Cd2RaAs2 (space group P-3m1, trigonal)
functional: DFT-HSE06
calculated smallest direct gap: 0.692 eV

Mg2C3 (1 0 0) surface (space group C2/m, monoclinic), 4.7 Å film
functional: DFT-r2SCAN
ionization potential: 4.33 eV